DFT results

crystal  space group  case  functional  remark  result
Au8Ga3Sn2  C2/m, No. 12  Ge_Ga center (8-fold site), 1/6 substitution  DFT-HSE06  -  density of states within about 0.4 eV of the Fermi energy 0.258 states/eV per atom
SnSi5C4Ge2  Pmm2, No. 25  -  DFT-r2SCAN  -  lattice parameter a 3.394 Å; b lattice parameter 3.424 Å; cell parameter along the c axis 14.77 Å
Sc6ReO12  R-3, No. 148  Va_Sc^× center, relative to the pure elements, supercell of 38 atoms  DFT-HSE06  doubtful: two programs disagree under PBEsol  formation energy E_f 11.04 eV
AgCuAl2Se4  I-42m  -  PET-OMat-S (machine-learned potential)  -  ΔE_f -0.60 eV per atom
K2ScTlCl6  R3, No. 146  -  DFT-PBEsol  -  calculated largest energy gap near the Fermi level 3.392 eV; calculated HOMO-LUMO gap 3.392 eV
BaAg2InSe4  I-42m  (100) surface, 10.8 Å film  DFT (LDA)  doubtful: it includes the strain energy of another functional's geometry  surface energy γ 0.48 J m-2
NpGe3  P4/mmm, No. 123  -  LDA+U  -  density of states within about 0.4 eV of the Fermi energy 0.492 states/eV per atom; largest on-site spin moment 3.712 μ_B
SrCu2O3  Cmmm, No. 65  Ru_Cu center, 1/12 substitution  DFT-r2SCAN  doubtful: two programs disagree under PBEsol  substitutional energy 0.05 eV